Computed values

[r²SCAN] tetragonal Al3Ru2 (space group No. 139), free-standing 1.09 nm diameter [110] nanowire, modeled as a periodic Al18Ru12 cell of 30 atoms (remark: this method missed its lab check on elements' work functions; magnetic here, unlike the bulk, perhaps spuriously): work function = 4.13 eV
[r²SCAN+rVV10//rev-vdW-DF2] reaction Rh(CH3C(O)CHC(CH2)O)(acac)2* → Rh(acac)2* + CH3C(O)CHC(CH2)O* on Rh(100), acac: acetylacetonate (remark: the same calculation in rev-vdW-DF2 missed its lab check; close to its periodic image, so may depend on the cell's size; the barrier may be too low, as DFT didn't follow the whole path): intrinsic activation energy of the surface step, from the adsorbed reactant = 1.04 eV
[r²SCAN+rVV10] OH-terminated α-cristobalite SiO2(101) with 4.9 OH nm⁻² as single silanols, reaction La-O-H* + Ti(OMe)4 → La-O-Ti(OMe)3* + MeOH (next cycle's ligand exchange; following O-H* + LaCp3 → O-La(C5H5)2* + CpH and then O-La(C5H5)2* + H2O → O-La(C5H5)(OH)* + CpH and then O-La(C5H5)(OH)* + H2O → O-La(OH)2* + CpH; the grafted La is bonded to two O and two OH of the surface), lateral cell size 1.63 nm² (remark: this method missed its lab check on barriers; the starting surface has a lower form): transition-state energy above the adsorbed reactants = 0.77 eV, saddle-point energy relative to the reactant asymptote = -1.65 eV, reverse barrier from the adsorbed products = 0.24 eV, overall activation energy (maximum energy increase from any state to any later state, including desorption) = 1.29 eV
[r²SCAN on HSE06 geometries] monoclinic HfO2 (space group P21/c), Si on Hf's site next to interstitial Li, charge 0, spin 1/2, about C1 symmetry, nucleus: Hf with 7 O at 2.04 to 2.24 Å, 3.37 Å from the atom with the most spin (remark: this charge is never the stable one): spin-up minus spin-down electron count in the atom's Voronoi cell = 0.008 electrons
[r²SCAN+rVV10 on rescaled rev-vdW-DF2 geometries] adsorbed layer of atomic oxygen on the Si-terminated ZrSi2(021) surface, axes c < a < b, 4.9 O atoms/nm² (remark: the same calculation in rev-vdW-DF2 missed its lab check on pure metals): E_ads per O atom vs. gas-phase H2O − H2, negative when exothermic = -1.32 eV
[r²SCAN+rVV10] (0001) surface of β-Si3N4 bearing 6.0 NH2 and 6.0 NH per square nanometer, band of the antisymmetric Si-N stretch of N bonded to Hf and two Si (one mode per cell) at the reacting site after the step N-H* + HfI4 → N-HfI3* + HI, A_cell = 1.5 nm² (remark: such values missed their lab check in r2SCAN+rVV10; the product may have lower forms): harmonic wavenumber = 1048 cm⁻¹, harmonic wavenumber after deuteration (H → D) = 1036 cm⁻¹
[r²SCAN on HSE06 geometries] wurtzite AlN (space group P63mc), Hf on Al's site next to Si on Al's site, charge -1, spin 1/2, about Cs symmetry, nucleus: N with 1 Si at 1.87 Å and 3 Al at 1.90 to 1.92 Å, 3.95 Å from the atom with the most spin, mean of 2 alike: ¹⁴N nuclear quadrupole coupling constant = 1.03 MHz, spin-up minus spin-down electron count in the atom's Voronoi cell = 0.025 electrons
[r²SCAN-D4/SMD//B3LYP-D4] Ti–O bond cleavage in Ti(OH)3-OTi(OH)3 (a cluster model of TiO2) by OH⁻ in aqueous solution, reactants plus 2 explicit H2O, etchant conc. 1 M, hydrolysis route (remark: this method missed its lab check; the change with temperature is unreliable; the metal has fewer neighbors than in many solids, so may react far more easily than its film; the metal may hold too few waters; ωB97M-V's barriers on metals are below measured ones; forms with a further bridge, which can be much lower, were left out): log10(k_Eyring/s⁻¹) per bond at 80 °C with 1 mol/L etchant = 6.3
[r²SCAN on HSE06 geometries] rutile SnO2 (space group P42/mnm), Au on Sn's site, charge -1, spin 1, about D2h symmetry, nucleus: Sn with 6 O at 2.02 to 2.08 Å, 3.2 Å from the atom with the most spin, mean of 2 alike (remark: the ground state is unsure; the isotropic part lacks core polarization): Fermi contact term of the ¹¹⁹Sn hyperfine interaction = 84.0 MHz, ¹¹⁹Sn dipolar hyperfine coupling T (A∥ = a_iso + 2T) = -4.14 MHz
[r²SCAN] Hf (space group P63/mmc), (10-11) surface, 17.0 Å slab, relaxed in the 1×1 cell, cut between atomic planes 2.02 Å apart, for the outermost Hf atom (remark: r2SCAN probably overstates the clean faces' magnetism): vertical shift from the bulk lattice site (positive towards the vacuum) = -0.09 Å, in-plane shift Δr∥ from the bulk lattice site = 0.02 Å, QTAIM atomic charge = -0.36 e, minimum Hf-Hf distance = 3.04 Å, local magnetic moment = 0.19 μ_B
[HSE06 on r²SCAN geometries] added Ni atom in a-SrTiO3, +2 charge state, average over supercells (remark: not checked against measurements; a learned potential made the glass): barrier to diffuse 10 Å from its lowest-energy site = 2.20 eV
[HSE] rutile titanium dioxide, O-site vacancy (VO), total magnetic moment 0 μB for q = +2 and 1 μB for q = +1 (remark: depends on the cell's size; the host also self-traps holes; such barriers missed their lab check, and real ones can be far lower): classical activation energy for hole capture at charge +1, from the CC diagram = 1.52 eV
[HSE] wurtzite gallium nitride (space group No. 186), Sn–vacancy complex (SnGa–VGa), most stable configuration of each charge state (remark: not checked against measurements): minimum eigenvalue of the elastic dipole tensor P(q = -2), electron chemical potential at the VBM (positive for a defect that expands the host) = 9.3 eV, elastic dipole tensor, middle principal component, q = -2, EF at VBM, positive if the defect expands the lattice = 11.4 eV, maximum eigenvalue of the elastic dipole tensor Pij for q = -2 and EF = E_VBM (positive = expansive) = 12.5 eV
[r²SCAN-D4//ωB97X-D3(BJ)] post-reaction complex of the ligand exchange ReF6 + Zn(C2H5)2 → Re(C2H5)F5 + Zn(C2H5)F in the gas phase, multiplicity = 2 (remark: not checked against measurements; strong spin-orbit coupling is left out): 298 K enthalpy referenced to the isolated reactants = -129.2 kJ mol⁻¹
[TASK] interstitial H near the interface of HfSiO4 on Si(001), 7.9 Å into the Si from interface 2, the lower (001) face of Si against HfSiO4, bonded to 2 Si at charge +1, bonded to 1 Si at charge -1 (remark: one site in one model; the same calculation in HSE06 missed its lab check): (+1/-1) charge transition level above the Si VBM = 0.62 eV
[LAK on r²SCAN geometries] a-In-Zn-O (cation ratio In:Zn = 2:1), In atom (bonded to 6 O at 2.08 to 2.41 Å), pristine structure from quench run 4 (remark: such values missed their lab check, which had only other elements; a learned potential made the glass): C_Q(¹¹⁵In) = 232 MHz
[r²SCAN with semicore states] a-In-Ga-O (cation ratio In:Ga = 2:1), O atom (bonded to 3 In and 1 Ga at 1.93 to 2.26 Å), pristine structure from quench run 4 (remark: such values missed their lab check; a learned potential made the glass): NQCC C_Q for ¹⁷O = -2.30 MHz
[HSE] hexagonal lanthanum oxide, Al–vacancy complex (AlLa–VO), charge -2, spin 1, on the O site with 4 La at a mean 2.39 Å, about C1 symmetry, nucleus: La with 7 O at 2.32 to 2.78 Å, 3.84 Å from the atom with the most spin (remark: hardly checked against measurements for such a metal; the ground state is unsure; probably depends on the cell's size; the orbital term is left out, and may be large; the isotropic part lacks core polarization): smallest-magnitude principal value of the HFC tensor A(¹³⁹La) = 17.8 MHz, intermediate-magnitude principal value of the ¹³⁹La hyperfine tensor = 18.5 MHz, largest-magnitude principal value of the ¹³⁹La hyperfine tensor = 18.8 MHz
[r²SCAN+rVV10//rev-vdW-DF2] bond cleavage in adsorbed CH2CHCCH yielding CHCHCCH* + H* on the Mo/Si termination of tetragonal MoSi2(110) (remark: the same calculation in rev-vdW-DF2 missed its lab check): intrinsic activation energy of the surface step, from the adsorbed reactant = 0.69 eV, ETS relative to the gas-phase reactant = -2.95 eV
[ωB97M-V//ωB97X-D3(BJ)] GeCl2(OH)2···H2O precursor complex on the gas-phase protolysis pathway to GeCl(OH)3 + HCl, spin-zero state (remark: not checked against measurements): 298 K enthalpy referenced to the isolated reactants = -32.2 kJ mol⁻¹
[HSE06 on r²SCAN geometries] amorphous phase of In-Ga-Zn-O with 2:1:2 cation stoichiometry, In atom (bonded to 6 O; 3.22 Å from the defect) at interstitial H (charge +1; as a hydroxyl; nearest metals Zn at 2.5 Å, Zn at 2.6 Å, In at 2.8 Å, In at 2.8 Å and In at 3.2 Å) (remark: such values missed their lab check, which had only other elements; a learned potential made the glass; includes a lasting rearrangement of the glass; the sign means little, as η is near 1): C_Q(¹¹⁵In) = -284 MHz
[DFT-LDA] SrZrO3–BaZrO3 perovskite superlattice with (001) orientation, 1/1 cation-plane period, relaxed to zero stress, P21/m symmetry, pseudocubic axes a ≤ b, monodomain at 0 K with the strain fixed (remark: not checked against measurements): min. principal dielectric constant (static) = 32.5, middle principal value of the diagonalised static permittivity tensor = 37.8, largest principal static dielectric constant = 45.7
[r²SCAN+rVV10] MoF6 adsorbed on hydroxylated β-Ga2O3(010), with 5.8 terminal OH and 5.8 bridging OH per nm², coverage 0.73 per nm², intact (remark: not checked against measurements; at best metastable, as a reacted form is lower in r2SCAN+rVV10; a bond of the surface opens): binding energy to the surface (negative if bound) = -1.54 eV
[r²SCAN on HSE06 geometries] zircon (ZrSiO4), Al–F complex (AlSi–FO), charge -1, spin 1/2, about Cs symmetry, nucleus: Zr with 7 O at 2.16 to 2.34 Å and 1 F at 2.25 Å, with the most spin: spin-up minus spin-down electron count in the atom's Voronoi cell = 0.630 electrons
[binary-encounter-Bethe (BEB) theory on G0W0 levels//ωB97X-D3(BJ)] gaseous MoCl5(OH), name: pentachloro(hydroxo)molybdenum (remark: not checked against measurements): total electron impact ionisation cross-section at 12 eV = 0.468 Å², total electron impact ionisation cross-section at 15 eV = 3.53 Å², total electron impact ionisation cross-section at 20 eV = 9.44 Å², total electron impact ionisation cross-section at 30 eV = 17.1 Å², total electron impact ionisation cross-section at 50 eV = 23.1 Å², total electron impact ionisation cross-section at 70 eV = 24.2 Å²
[HISS] Si dangling bond (backed by three Si) with added OH near the interface of SiO2 on Si0.75Ge0.25(001) strained to Si, in the Si0.75Ge0.25, 0.8 Å away from interface 2 (remark: one site in one model; the site was built around H, so may be tight; a lower structure may be missing; its depth differs with its charge; not checked against measurements): passivation reaction energy (negative if exothermic) exchanging atoms with O2 molecules and H2 molecules at a Fermi level at mid-gap of Si0.75Ge0.25 = -4.28 eV, energy of passivation by H2O with release of 1/2 H2 (exothermic if negative), Fermi level at mid-gap of Si0.75Ge0.25 = -1.52 eV
[HSE06 on r²SCAN geometries] a-Ga-Zn-O (cation ratio Ga:Zn = 5:1), O atom (bonded to 1 Ga and 2 Zn; 3.56 Å from the defect) at an O vacancy holding one H (charge +1; as H on metal; the missing O was bonded to 3 Ga; nearest metals Ga at 1.8 Å, Ga at 2.3 Å, Ga at 3.1 Å, Zn at 3.1 Å and Ga at 3.5 Å) (remark: such values missed their lab check; a learned potential made the glass; the sign means little, as η is near 1): NQCC C_Q for ¹⁷O = 5.22 MHz
[ωB97X-D3(BJ)] the gas-phase protolysis MoCl2I2 + HI → MoClI3 + HCl: Mo–Cl interatomic distance for the bond that reacts in the first reactant = 2.22 Å, Mayer bond order (MBO) of the reactive Mo–Cl bond in the first reactant = 1.13, Hirshfeld atomic charge on molybdenum in reactant 1 = 0.47 e, R_H–I (reacting bond in reactant 2) = 1.61 Å, Mayer's bond order for the reacting hydrogen-iodine bond in the second-listed reactant = 0.99
[rev-vdW-DF2 on r²SCAN+rVV10 geometries] one Cs atom on a free-standing octahedral (1T) ZrS2 monolayer missing one S atom from the upper face and a nearest S atom from the lower face (remark: the same calculation in r2SCAN+rVV10 missed its lab check; the empty opening is metastable): Eb at the lowest-energy site, relative to the free atom (positive = bound) = 2.68 eV, transition-state energy for penetration relative to the free atom = 0.00 eV, relative energy of the deepest site (zero: adatom on pristine sheet) = 0.34 eV, transition-state energy of through-layer migration, adatom on the pristine layer as reference = 3.02 eV
[r²SCAN + T-matrix and Boltzmann transport] zinc-blende indium arsenide (space group No. 216), interstitial Zn (Zn_i), charge state +2, free-carrier scattering neglected, defect concentration 1 × 10²⁰ cm⁻³ (remark: this method missed its lab check on dopants that give free carriers; the defect's scattering is probably a little low; the host's gap nearly or wholly closes in this functional): lattice thermal conductivity κL at 200 K = 21.0 W/m·K, lattice thermal conductivity κL at 400 K = 11.4 W/m·K, lattice thermal conductivity κL at 600 K = 7.63 W/m·K
[r²SCAN] amorphous In-Ga-Zn oxide (In:Ga:Zn = 2:3:1), metal with a share of the trapped electrons at interstitial H (charge -1; with two electrons trapped on metals) (remark: such values missed their lab check; a learned potential made the glass; some sites may ionize in a larger cell; some sites include a lasting rearrangement of the glass; most sites are probably less stable than at charge +1): zinc-67 quadrupolar coupling magnitude C_Q averaged across 4 sites where the atom is zinc = 15.7 MHz, lowest absolute value of C_Q(⁶⁷Zn) across 4 Zn-occupied sites = 8.7 MHz, ⁶⁷Zn C_Q magnitude (max of 4 Zn sites) = 24.0 MHz, site-to-site variation in the absolute ⁶⁷Zn quadrupole coupling constant C_Q (1σ, 4 zinc sites) = 6.4 MHz
[binary-encounter-Bethe (BEB) theory on G0W0 levels//ωB97X-D3(BJ)] gaseous Zn(CH2SiMe3)Cl, name: chloro(trimethylsilylmethyl)zinc (remark: this method missed its lab check): peak electron-impact TICS = 22.1 Å²